DFT results

InAlP2 (P-4m2) with Sn on 12.5% of the In sites (1.4×10²¹ cm⁻³) (ordered alloy, periodic array of neutral dopants, at the undoped r2SCAN lattice, no spin-orbit coupling) was studied in HSE06 on r2SCAN geometries (remark: this method missed its lab check), where its optical effective mass for the same electron doping modeled by a rigid Fermi-level shift in the undoped host equals 0.438 m_e and its unscreened intraband plasma energy ħω_p of the dopant-free host with the Fermi level rigidly shifted to the same electron density equals 2.07 eV.

Mg on Ti's site in anatase TiO2 (I41/amd) (net spin 1 μB at charge -1 and 0 μB at charge -2) was studied in HSE06 (remark: one charge is never the lowest (negative U); such barriers missed their lab check, and real ones can be far lower), where its classical electron trapping barrier from configuration-coordinate potential energy curves, defect charge -1 before capture equals 0.23 eV.

Within harmonic transition-state theory on r2SCAN+rVV10//rev-vdW-DF2, IrH(PF3)4(ads) → Ir(PF3)4(ads) + H(ads) on Ir(111) at a CO precoverage of 5.6 nm⁻² (lateral cell area: 1.61 nm²) (remark: the same calculation in rev-vdW-DF2 missed its lab check on clean surfaces' barriers; the barrier may be too high, as the path starts above the reactants' lowest state; may be too fast, as any rise to the separated fragments isn't counted) is found to have a decadic logarithm of the reactive sticking coefficient at 300 °C in the absence of blocking by the layer of -5.9.

Within r2SCAN, an O atom (bonded to 3 In and 1 Zn; 3.72 Å from the defect) at an O vacancy holding one H (charge +1; as H on metal; the missing O was bonded to 2 In and 1 Zn; nearest metals Zn at 1.9 Å, In at 2.2 Å, In at 2.5 Å, Zn at 3.2 Å and In at 3.2 Å) in a-In-Zn-O (cation ratio In:Zn = 5:1) (remark: not checked against measurements; a learned potential made the glass; without the cell's charged background, about 0.2 eV higher per unit of positive charge; with the core hole its sign may differ) is found to have an initial-state O 1s binding energy relative to the average for oxygen in the defect-free film of -0.11 eV and an initial-state O 1s core-level binding energy shift relative to the same atom in the defect-free structure of 0.05 eV.

Within r2SCAN-D4//ωB97X-D3(BJ), the gas-phase dissociative electron attachment e⁻ + Hf(NMe2)3(SMe) → Hf(NMe2)2(SMe)⁻ + NMe2 (remark: not checked against measurements) is found to have a thermodynamic threshold energy at 0 K of 3.79 eV.

Within r2SCAN with semicore states, an O atom (bonded to 1 In, 2 Ga and 1 Zn at 1.88 to 2.27 Å) in a-In–Ga–Zn–O with cation ratio In:Ga:Zn = 2:1:2 (non-defective cell, melt-quench realization 7) (remark: such values missed their lab check; a learned potential made the glass; the sign means little, as η is near 1) is found to have a ¹⁷O quadrupole coupling C_Q (eQV_zz/h) of 1.95 MHz.

N at the O position adjacent to S at the O position in alpha-quartz SiO2 (most stable geometry for each charge state) was studied in HSE06 (remark: the supercell may bias an open shell's anisotropy; not checked against measurements), where its rate of change of formation energy with (001) in-plane biaxial tensile strain at charge 0 equals -89 meV/%, its minimum ∂E_form/∂ε over orientations, uniaxial tension along [100] with lateral relaxation, charge state 0 equals -56 meV/% and its maximum ∂E_form/∂ε over orientations, uniaxial tension along [100] with lateral relaxation, charge state 0 equals -33 meV/%.

Within r2SCAN+rVV10, Au at the Mo position in 2H-MoSe2 is found to have a nearest-neighbour Au–Se distance, charge state +1 of 2.47 angstrom and an off-center distance of the Au dopant, charge state +1 of 0.55 angstrom.